We ran ωB97M-V//ωB97X-D3(BJ) on the gas-phase dissociation MoCl3(OiPr)⁻ → MoCl2(OiPr)⁻ + Cl (remark: not checked against measurements) and found that its dissociation energy at 0 K is 4.09 eV.
When loss of neutral C6H6 from gas-phase Mo(C6H6)⁺ to give Mo⁺ is calculated with ωB97M-V//ωB97X-D3(BJ) (remark: not checked against measurements), the dissociation energy at 0 K is 2.20 eV.
We ran ωB97M-V//ωB97X-D3(BJ) on OH⁺ formation by elimination of neutral SnCl(OH)2 from gas-phase SnCl(OH)3⁺ (remark: not checked against measurements) and found that its dissociation energy at 0 K is 5.90 eV.
When the Ir(PF3)⁻ + Cl dissociation channel of isolated IrCl(PF3)⁻ is calculated with ωB97M-V//ωB97X-D3(BJ) (remark: not checked against measurements; unsure, as CCSD(T) disagrees; includes a large, rough spin-orbit shift; a ground state's spin is unsure), the dissociation energy at 0 K is 5.84 eV.
When the gas-phase dissociation GaPhCl2⁻ → GaPhCl + Cl⁻ is calculated with ωB97M-V//ωB97X-D3(BJ) (remark: not checked against measurements), the dissociation energy at 0 K is 2.10 eV.
We ran ωB97M-V//ωB97X-D3(BJ) on gas-phase elimination of an atomic fluorine anion from RuO2F2⁻ to leave RuO2F (remark: not checked against measurements) and found that its dissociation energy at 0 K is 3.29 eV.
When the gas-phase dissociation BCl3(OH2)⁻ (in loosely held pieces) → BCl2(OH2)⁻ (as loosely held pieces) + Cl is calculated with ωB97M-V//ωB97X-D3(BJ) (remark: not checked against measurements), the dissociation energy at 0 K is 4.33 eV.
We ran ωB97M-V//ωB97X-D3(BJ) on the gas-phase dissociation SiH3(OPh)⁻ → SiH2(OPh)⁻ + H (remark: not checked against measurements; the ion is at best metastable) and found that its dissociation energy at 0 K is 1.41 eV.
We ran ωB97M-V//ωB97X-D3(BJ) on CF3⁺ formation by elimination of neutral CF3CFC(O)CF3 from gas-phase C5F10O⁺ (parent molecule: perfluoro(3-methyl-2-butanone)) (remark: not checked against measurements) and found that its dissociation energy at 0 K is 1.16 eV.
When the gas-phase dissociation WCp2H⁻ → WCpH⁻ + Cp is calculated with ωB97M-V//ωB97X-D3(BJ) (remark: not checked against measurements), the dissociation energy at 0 K is 5.14 eV.
We ran ωB97M-V//ωB97X-D3(BJ) on the gas-phase dissociation InClI⁺ → InCl + I⁺ (remark: not checked against measurements) and found that its dissociation energy at 0 K is 3.39 eV.
When the gas-phase dissociation AlH2(NCO)⁺ → AlH2⁺ + NCO is calculated with ωB97M-V//ωB97X-D3(BJ) (remark: not checked against measurements), the dissociation energy at 0 K is 1.82 eV.
We ran ωB97M-V//ωB97X-D3(BJ) on the gas-phase dissociation InMe3(PMe3)⁺ → InMe3 + PMe3⁺ (remark: not checked against measurements) and found that its dissociation energy at 0 K is 1.28 eV.
We ran ωB97M-V//ωB97X-D3(BJ) on the gas-phase dissociation SiF(NMe2)2⁺ → Si(NMe2)2⁺ + F (remark: not checked against measurements) and found that its dissociation energy at 0 K is 6.35 eV.
We ran ωB97M-V//ωB97X-D3(BJ) on H loss from BH(OH)2⁺ to give B(OH)2⁺ in the gas phase (remark: not checked against measurements) and found that its dissociation energy at 0 K is 0.04 eV.
When the gas-phase dissociation Hf(NMe2)(OH)2⁺ → Hf(NMe2)(OH)⁺ + OH is calculated with ωB97M-V//ωB97X-D3(BJ) (remark: not checked against measurements), the dissociation energy at 0 K is 5.65 eV.